## In6AlSb7 [I-4m2], gallium substituting for indium (Ga(In)) (site 1 of 3), 1 out of 12
r²SCAN results
substitution energy: 0.09 eV

## Ga3AlSiO8 [Cm], chlorine substituting for oxygen (Cl(O)) (site 2 of 8), 1 out of 16
AM05 results
remark: doubtful: it includes the strain energy of another functional's geometry
substitution energy: 5.27 eV

## MgHgS2 [I-42d], chlorine substituting for sulfur (Cl(S)), 1 out of 16
r²SCAN+rVV10 results
substitution energy: 0.23 eV

## FrLiZnPo2 [I-4m2], S substituting for Po, 1 in 10
GGA-PBEsol results
substitution energy: -0.92 eV